cubic Sc2O3 (Ia-3) by PBE → electron effective mass 1.14 m_e
Na2SO4-V by r²SCAN+D4 → electron effective mass 0.52 m_e
MgCdZnO3 (magnesium cadmium zinc oxide) (Cm), at 8 GPa by PBEsol → electron effective mass 0.19 m_e
GeSiO4 (Cm), under biaxial strain of -3% in the (100) plane by PBEsol → electron effective mass 0.66 m_e